Calculated properties

1. Ti(CH3)Br3(ads) on Al3Ti(110) with Al termination: rev-vdW-DF2 shortest Ti-Ti bond length at the adsorbate/surface interface 2.76 Å, shortest Ti–Al bond length between adsorbate and surface 2.78 Å, shortest Br–Al bond length between adsorbate and surface 2.50 Å, shortest C–Al bond length between adsorbate and surface 2.14 Å, largest Ti-Br bond length inside the adsorbate 2.64 Å, length of the Ti–C bond in the adsorbed state 2.35 Å
2. TiF adsorbate on Al-terminated γ-TiAl (110): rev-vdW-DF2 shortest Ti-Ti bond length at the adsorbate/surface interface 2.65 Å, shortest Ti–Al bond length between adsorbate and surface 2.78 Å, length of the Ti–F bond in the adsorbed state 1.79 Å